First-principles data

| crystal | symmetry | system | method | result |
|---|---|---|---|---|
| (112) Co₃FeMn₄ surface | Immm | - | r2SCAN meta-GGA | work function Φ 4.27 eV |
| GaO₄ScZn | P2/m | - | r2SCAN meta-GGA | volume per atom 11.3 Å³ per atom |
| MgHfAs2 | R-3m | (10-17) surface | DFT (PBEsol) | work function Φ 4.21 eV |
| Be₃Li₁₀O₈ | P2/c | - | r2SCAN meta-GGA | bulk modulus 86 GPa |
| monoclinic InO₄Ta | - | - | r2SCAN meta-GGA | density 8.23 g/cc; energy above the lowest-energy combination of other phases -58 meV/atom; crystal binding energy relative to isolated atoms 6.25 eV atom⁻¹ |
| (010) Li₂S₄SiZn surface | Pmn2₁ | - | r2SCAN+rVV10 | semi-local DFT ionization potential (IP) 5.83 eV; χ (semilocal DFT) 2.42 eV |
| FeLaOsSi₂ | I4̄m2 | - | r2SCAN meta-GGA | volume per atom 17.4 Å³ per atom |
| LiMg2Zn3Be3ScSe10 | Pm | - | HSE06 hybrid DFT | calculated E_g (direct) 2.53 eV |